DFT results

[r2SCAN] Ge_Ir substitutional defect in amorphous Ir45Ta55, site-averaged (remark: this method missed its lab check; a learned potential made the glass; only 2 sites gave a value; sites were chosen for an easy hop of the host's atom): vacancy-assisted diffusion activation energy measured from the Ir self-diffusion value (difference of migration barriers, less the binding to the vacancy) = -0.57 eV